Calculated properties

reaction HfHCp(NH)Cl* → HfCp(NH)Cl* + H* on Hf/N-terminated HfN(100) / r2SCAN+rVV10//rev-vdW-DF2 (remark: this method puts whole depositions too far uphill) / reaction energy (each species adsorbed separately) 0.45 eV
amorphous mixed oxide of indium, gallium and zinc in the atomic proportions 2:1:3, O atom (bonded to 1 In and 2 Zn; 3.29 Å from the defect) at interstitial H (charge -1; as a hydroxyl; nearest metals Zn at 2.5 Å, Ga at 2.7 Å, Zn at 2.7 Å, In at 2.9 Å and In at 2.9 Å) / r2SCAN meta-GGA (remark: not checked against measurements; a learned potential made the glass; it may ionize in a larger cell; metals trap two of the electrons, and in HSE06 such forms are almost never as stable as charge +1; includes a lasting rearrangement of the glass; without the cell's charged background, about 0.2 eV higher per unit of positive charge; with the core hole its sign may differ) / initial-state O 1s binding-energy shift (relative to its element's mean in the defect-free film) -0.47 eV / initial-state O 1s binding-energy shift (relative to the same atom without the defect) -0.19 eV
m-zirconia, nitrogen interstitial, spin magnetic moments of 1 and 0 μB in charge states +4 and +3, respectively, metastable in charge state +4 / HSE06 hybrid DFT (remark: one charge is never the lowest (negative U); the host also self-traps holes; such energies were too low in their lab check) / vertical photoionization energy (hole release from charge +4) 1.30 eV
Σ7(321)[1̄11] symmetric tilt GB of CsCl-type NiAl with Ru replacing Al, 3.26 solute atoms/nm² / r2SCAN + Landauer transport (remark: this method missed its lab check on pure metals' clean boundaries; may not be converged) / specific resistance added to the clean boundary's 0.333 fΩ m² / specific resistance 1.07 fΩ m² / mean electron reflection probability 52.9 % / Landauer conductance per area 0.4932 ×10¹⁵ S/m²
Zr(CH3NCH2)(N(CH3)2)3 adsorbed on Al-terminated D023-ZrAl3(110) / r2SCAN+rVV10//rev-vdW-DF2 (remark: the same calculation in rev-vdW-DF2 missed its lab check) / formation energy (against Zr(s), CH4(g), NH3(g) and H2(g)) 3.96 eV
amorphous Ga-Zn-O with Ga:Zn = 2:1, O atom (bonded to 2 Ga and 1 Zn; 3.87 Å from the defect) at an O vacancy with one H 4.1 Å away (charge -1; as H on metal; the missing O was bonded to 2 Ga and 1 Zn; the metals nearest to the vacant site are Zn at 1.3 Å, Ga at 1.4 Å, Ga at 2.5 Å, Ga at 3.3 Å and Ga at 3.7 Å) / r2SCAN meta-GGA (remark: such values missed their lab check; a learned potential made the glass; metals trap two of the electrons; includes a lasting rearrangement of the glass) / quadrupole coupling C_Q of ¹⁷O 6.05 MHz / field-gradient asymmetry η 0.41
gaseous OSiMe3, name: trimethylsiloxyl radical / binary-encounter-Bethe (BEB) theory on G0W0 levels//ωB97X-D3(BJ) (remark: not checked against measurements) / electron energy at the peak of the ionization cross section 74 eV
amorphous mixed oxide of indium, gallium and zinc in the atomic proportions 1:4:1, Ga atom (bonded to 5 O; 3.21 Å from the defect) at an O vacancy holding two H (charge +2; as one H on metal and a hydroxyl; the missing O was bonded to 1 In, 1 Ga and 1 Zn; nearest metals Ga at 2.1 Å, Zn at 2.2 Å, In at 2.7 Å, Ga at 2.8 Å and Zn at 3.1 Å) / r2SCAN meta-GGA (remark: not checked against measurements; a learned potential made the glass; without the cell's charged background, about 0.2 eV higher per unit of positive charge; with the core hole its sign may differ) / initial-state Ga 1s binding-energy shift (relative to its element's mean in the defect-free film) 0.03 eV / initial-state Ga 1s binding-energy shift (relative to the same atom without the defect) 0.11 eV